Computed values

Q: What does r2SCAN give for Mg₄Te₃S (No. 160)?
A: The electronic permittivity by r2SCAN is 4.76.

Q: What does r2SCAN+rVV10 give for ZnHPO₄·H₂O (No. 1)?
A: The shear modulus is 17 GPa and the Young's modulus is 45 GPa.

Q: What does r2SCAN give for CdCuAgSiSe₄ (No. 82)?
A: The density is 5.44 g/cm³, the energy above competing phases is 12 meV/atom and the cohesive energy is 3.28 eV/atom.

Task: estimate the PBEsol result for the zirconium germanide Zr₂Ge (No. 140).
Answer: bulk modulus 130 GPa

Q: What does Boltzmann equation in the hybrid HSE06 give for the gadolinium copper oxide Gd₃CuO₆ (No. 2) (temperature: 300)?
A: The mean width of the phonons, as a share of their frequency, at 300 K by the Boltzmann equation in HSE06 is 2.63 % and the share of the lattice thermal conductivity that is tunnelling between modes at 300 K by the Boltzmann equation in HSE06 is 12.49 %.

Q: What does Boltzmann equation in r2SCAN+rVV10 give for InGeSe (No. 166)?
A: The share of the lattice thermal conductivity that is tunnelling between modes at 300 K by the Boltzmann equation in r2SCAN is 0.36 % and the mean width of the phonons, as a share of their frequency, at 300 K by the Boltzmann equation in r2SCAN is 0.59 %.

Task: estimate the r2SCAN result for the gallium zirconium nitride GaZr₃N₂ (No. 194).
Answer: phonon-limited resistivity at 300 K along the best direction in r2SCAN, with any correction for spin-orbit coupling 67.41 μΩ cm

Task: estimate the r2SCAN result for the zirconium tin oxide Zr₃Sn₇O₂₀ (No. 65).
Answer: electronic permittivity by r2SCAN 4.24